Computed values

clean Rh(111) surface, surface Rh atom (bonded to 9 Rh, and to Si of the adsorbate; 0.1 Å above the adsorbate-free surface's top heavy atom; one of 2 alike) beside reacted SiH2 (split into SiH (on Rh) and H (on Rh)), coverage 1.01 per nm²
functional: PBEsol ΔSCF on r2SCAN+rVV10 geometries
remark: its lab check passed, but had no case like this; other products may be lower
core-level Rh 3d5/2 binding energy (from the Fermi level, calibrated to one measured line): 306.91 eV
core-level Rh 3d5/2 binding-energy shift (relative to the substrate's own line): -0.31 eV